Q: What does HSE06 on r2SCAN geometries give for an O atom (bonded to 2 In and 1 Zn; 2.76 Å from the defect) at an O vacancy (charge 0; the missing O was bonded to 1 In, 1 Ga and 2 Zn; nearest metals Zn at 1.5 Å, Ga at 2.0 Å, Zn at 2.3 Å, In at 2.9 Å and Ga at 3.3 Å) in amorphous InGaZnO4 (remark: such values missed their lab check; a learned potential made the glass; the sign means little, as η is near 1)?
A: The ¹⁷O QCC (C_Q) is 4.30 MHz.